Computed values

DFT (r2SCAN) gives an O atom (bonded to 3 Ga; 3.77 Å from the defect) at interstitial H (charge -1; as a hydroxyl; nearest metals Ga at 2.4 Å, Ga at 2.6 Å, Zn at 2.6 Å, Ga at 2.7 Å and Zn at 2.9 Å) in Ga-Zn-O in the amorphous phase (Ga:Zn at. ratio 5:1) (remark: not checked against measurements; a learned potential made the glass; metals trap two of the electrons; includes a lasting rearrangement of the glass; without the cell's charged background, about 0.2 eV higher per unit of positive charge; with the core hole its sign may differ) an initial-state chemical shift of the O 1s binding energy from its mean in the defect-free film of 0.20 eV and a defect-induced initial-state shift in the O 1s binding energy of the same atom of 0.14 eV.
DFT (r2SCAN) predicts that an O atom (bonded to 3 In and 1 Zn; 2.63 Å from the defect) at an O vacancy with one H 3.0 Å away (charge -1; as H on metal; the missing O was bonded to 1 In, 1 Ga and 1 Zn; the metals nearest to the vacant site are Zn at 1.6 Å, In at 2.0 Å, Ga at 2.5 Å, Zn at 3.1 Å and Zn at 3.5 Å) in a-InGaZnO4 obtained at a quenching rate of 270 K ps⁻¹ (remark: not checked against measurements; a learned potential made the glass; it may ionize in a larger cell; metals trap two of the electrons, and in HSE06 such forms are almost never as stable as charge +1; includes a lasting rearrangement of the glass; without the cell's charged background, about 0.2 eV higher per unit of positive charge; with the core hole its sign may differ) has an initial-state chemical shift of the O 1s binding energy from its mean in the defect-free film of -0.24 eV and a defect-induced initial-state shift in the O 1s binding energy of the same atom of 0.28 eV.
DFT (r2SCAN) gives an O atom (bonded to 1 In, 1 Ga and 1 Zn; 3.27 Å from the defect) at an O vacancy (charge 0; the missing O was bonded to 2 In and 1 Ga; nearest metals Zn at 1.5 Å, Ga at 1.8 Å, In at 2.2 Å, In at 2.4 Å and In at 3.7 Å) in amorphous mixed oxide of indium, gallium and zinc in the atomic proportions 1:2:1 (remark: not checked against measurements; a learned potential made the glass; with the core hole its sign may differ) an initial-state chemical shift of the O 1s binding energy from its mean in the defect-free film of -0.23 eV and a defect-induced initial-state shift in the O 1s binding energy of the same atom of -0.08 eV.
DFT (r2SCAN) gives an O atom (bonded to 1 In and 3 Zn; 3.34 Å from the defect) at interstitial H (charge -1; as a hydroxyl; nearest metals Ga at 2.5 Å, Zn at 2.7 Å, Ga at 2.8 Å, Zn at 2.9 Å and In at 2.9 Å) in amorphous In-Ga-Zn oxide (In:Ga:Zn = 1:3:6) (remark: not checked against measurements; a learned potential made the glass; metals trap two of the electrons, and in HSE06 such forms are almost never as stable as charge +1; includes a lasting rearrangement of the glass; without the cell's charged background, about 0.2 eV higher per unit of positive charge; with the core hole its sign may differ) an initial-state chemical shift of the O 1s binding energy from its mean in the defect-free film of -0.26 eV and a defect-induced initial-state shift in the O 1s binding energy of the same atom of 0.05 eV.
DFT (r2SCAN) predicts that an O atom (bonded to 2 In and 1 Ga; 3.52 Å from the defect) at an O vacancy (charge +2; the missing O was bonded to 2 In and 1 Ga; nearest metals In at 2.3 Å, In at 2.4 Å, Ga at 3.3 Å, In at 3.4 Å and In at 3.6 Å) in In-Ga-O in the amorphous phase (In:Ga at. ratio 1:1) (remark: not checked against measurements; a learned potential made the glass; without the cell's charged background, about 0.2 eV higher per unit of positive charge; with the core hole its sign may differ) has an initial-state chemical shift of the O 1s binding energy from its mean in the defect-free film of -0.62 eV and a defect-induced initial-state shift in the O 1s binding energy of the same atom of -0.34 eV.
DFT (r2SCAN) gives an O atom (bonded to 3 In and 1 Zn; 2.92 Å from the defect) at an O vacancy (charge 0; the missing O was bonded to 4 Zn; nearest metals Zn at 1.2 Å, Zn at 1.5 Å, Zn at 2.6 Å, Zn at 3.0 Å and Zn at 3.0 Å) in In-Zn-O in the amorphous phase (In:Zn at. ratio 1:3) (remark: not checked against measurements; a learned potential made the glass; it may ionize in a larger cell; includes a lasting rearrangement of the glass; with the core hole its sign may differ) an initial-state chemical shift of the O 1s binding energy from its mean in the defect-free film of -0.21 eV and a defect-induced initial-state shift in the O 1s binding energy of the same atom of -0.34 eV.
DFT (r2SCAN) gives an O atom (bonded to 2 In and 1 Zn; to 3 In and 1 Zn without the defect; 2.72 Å from the defect) at interstitial H (charge -1; as H on metal; nearest metals In at 1.9 Å, In at 2.0 Å, Zn at 2.5 Å, In at 3.0 Å and In at 3.6 Å) in amorphous mixed oxide of indium, gallium and zinc in the atomic proportions 10:1:1 (remark: not checked against measurements; a learned potential made the glass; usually not the lowest form at this charge; without the cell's charged background, about 0.2 eV higher per unit of positive charge; with the core hole its sign may differ) an initial-state chemical shift of the O 1s binding energy from its mean in the defect-free film of -0.49 eV and a defect-induced initial-state shift in the O 1s binding energy of the same atom of -0.62 eV.
DFT (r2SCAN) gives an O atom (bonded to 3 Ga; 3.90 Å from the defect) at interstitial H (charge -1; as a hydroxyl; nearest metals Ga at 2.4 Å, Ga at 2.4 Å, Ga at 2.7 Å, Zn at 2.8 Å and Ga at 3.1 Å) in Ga-Zn-O in the amorphous phase (Ga:Zn at. ratio 2:1) (remark: not checked against measurements; a learned potential made the glass; metals trap two of the electrons; includes a lasting rearrangement of the glass; without the cell's charged background, about 0.2 eV higher per unit of positive charge; with the core hole its sign may differ) an initial-state chemical shift of the O 1s binding energy from its mean in the defect-free film of -0.09 eV and a defect-induced initial-state shift in the O 1s binding energy of the same atom of 0.26 eV.
DFT (r2SCAN) predicts that an O atom (bonded to 1 In and 2 Zn; 3.88 Å from the defect) at an O vacancy with one H 3.4 Å away (charge -1; as H on metal; the missing O was bonded to 1 Ga and 3 Zn; the metals nearest to the vacant site are Zn at 1.5 Å, Ga at 1.6 Å, Zn at 2.8 Å, Zn at 3.3 Å and Zn at 3.4 Å) in amorphous mixed oxide of indium, gallium and zinc in the atomic proportions 1:1:2 (remark: not checked against measurements; a learned potential made the glass; metals trap two of the electrons, and in HSE06 such forms are almost never as stable as charge +1; without the cell's charged background, about 0.2 eV higher per unit of positive charge; with the core hole its sign may differ) has an initial-state chemical shift of the O 1s binding energy from its mean in the defect-free film of -0.56 eV and a defect-induced initial-state shift in the O 1s binding energy of the same atom of -0.31 eV.
DFT (r2SCAN) gives an O atom (bonded to 2 In and 2 Zn; 3.15 Å from the defect) at an O vacancy (charge +2; the missing O was bonded to 1 Ga and 3 Zn; nearest metals Zn at 2.3 Å, Zn at 2.4 Å, Zn at 2.6 Å, Ga at 3.0 Å and Zn at 3.4 Å) in amorphous mixed oxide of indium, gallium and zinc in the atomic proportions 2:1:3 (remark: not checked against measurements; a learned potential made the glass; without the cell's charged background, about 0.2 eV higher per unit of positive charge; with the core hole its sign may differ) an initial-state chemical shift of the O 1s binding energy from its mean in the defect-free film of -0.18 eV and a defect-induced initial-state shift in the O 1s binding energy of the same atom of 0.07 eV.
DFT (r2SCAN) gives an O atom (bonded to 2 In and 2 Zn; 3.57 Å from the defect) at an O vacancy (charge +2; the missing O was bonded to 5 Zn; nearest metals Zn at 2.0 Å, Zn at 2.1 Å, Zn at 2.1 Å, Zn at 2.5 Å and Zn at 2.5 Å) in In-Zn-O in the amorphous phase (In:Zn at. ratio 1:2) (remark: not checked against measurements; a learned potential made the glass; includes a lasting rearrangement of the glass; without the cell's charged background, about 0.2 eV higher per unit of positive charge; with the core hole its sign may differ) an initial-state chemical shift of the O 1s binding energy from its mean in the defect-free film of 0.05 eV and a defect-induced initial-state shift in the O 1s binding energy of the same atom of -0.07 eV.
DFT (r2SCAN) gives an O atom (bonded to 1 Ga and 3 Zn; 3.26 Å from the defect) at an O vacancy holding two H (charge 0; as two H on metals; the missing O was bonded to 2 Ga and 1 Zn; nearest metals Ga at 1.7 Å, Ga at 2.0 Å, Zn at 2.4 Å, Zn at 3.0 Å and Zn at 3.3 Å) in amorphous Ga-Zn oxide (Ga:Zn = 1:1) (remark: not checked against measurements; a learned potential made the glass; with the core hole its sign may differ) an initial-state chemical shift of the O 1s binding energy from its mean in the defect-free film of 0.23 eV and a defect-induced initial-state shift in the O 1s binding energy of the same atom of 0.07 eV.
DFT (r2SCAN) gives an O atom (bonded to 1 Ga and 3 Zn; 3.78 Å from the defect) at interstitial H (charge +1; as a hydroxyl; nearest metals Zn at 2.4 Å, Zn at 2.6 Å, Zn at 3.1 Å, Ga at 3.1 Å and Zn at 3.1 Å) in amorphous Ga-Zn oxide (Ga:Zn = 1:5) (remark: not checked against measurements; a learned potential made the glass; without the cell's charged background, about 0.2 eV higher per unit of positive charge; with the core hole its sign may differ) an initial-state chemical shift of the O 1s binding energy from its mean in the defect-free film of 0.54 eV and a defect-induced initial-state shift in the O 1s binding energy of the same atom of 0.13 eV.
DFT (r2SCAN) gives an O atom (bonded to 4 In; 3.93 Å from the defect) at an O vacancy (charge 0; the missing O was bonded to 1 In, 1 Ga and 2 Zn; nearest metals Ga at 1.5 Å, Zn at 1.7 Å, Zn at 2.1 Å, In at 2.4 Å and Zn at 3.4 Å) in amorphous In-Ga-Zn oxide (In:Ga:Zn = 4:2:3) (remark: not checked against measurements; a learned potential made the glass; with the core hole its sign may differ) an initial-state chemical shift of the O 1s binding energy from its mean in the defect-free film of -0.36 eV and a defect-induced initial-state shift in the O 1s binding energy of the same atom of 0.11 eV.
DFT (r2SCAN) gives an O atom (bonded to 1 In and 2 Ga; 3.38 Å from the defect) at an O vacancy holding two H (charge +2; as one H on metal and a hydroxyl; the missing O was bonded to 2 In and 2 Ga; nearest metals Ga at 1.9 Å, Ga at 2.4 Å, In at 2.5 Å, In at 3.0 Å and In at 3.4 Å) in amorphous mixed oxide of indium, gallium and zinc in the atomic proportions 2:3:1 (remark: not checked against measurements; a learned potential made the glass; without the cell's charged background, about 0.2 eV higher per unit of positive charge; with the core hole its sign may differ) an initial-state chemical shift of the O 1s binding energy from its mean in the defect-free film of -0.27 eV and a defect-induced initial-state shift in the O 1s binding energy of the same atom of 0.23 eV.
DFT (r2SCAN) gives an O atom (bonded to 3 In and 1 Zn; 3.36 Å from the defect) at an O vacancy (charge +2; the missing O was bonded to 2 In and 1 Ga; nearest metals Ga at 2.1 Å, In at 2.2 Å, In at 2.3 Å, In at 3.1 Å and Zn at 3.4 Å) in amorphous mixed oxide of indium, gallium and zinc in the atomic proportions 3:1:1 (remark: not checked against measurements; a learned potential made the glass; without the cell's charged background, about 0.2 eV higher per unit of positive charge; with the core hole its sign may differ) an initial-state chemical shift of the O 1s binding energy from its mean in the defect-free film of -0.07 eV and a defect-induced initial-state shift in the O 1s binding energy of the same atom of -0.02 eV.